crystal  method  result
Ca₂Ge (100) with a MgO (100) overlayer  r2SCAN+rVV10  work of separation per unit area 0.51 J m-2; shortest distance across the interface 2.37 Å; potential step due to the interface dipole -0.55 eV
ZnCr₂O₄ (100) with a PtCoO₂ (011̄2) overlayer  r2SCAN+rVV10  shortest distance across the interface 1.86 Å; potential step due to the interface dipole -1.02 eV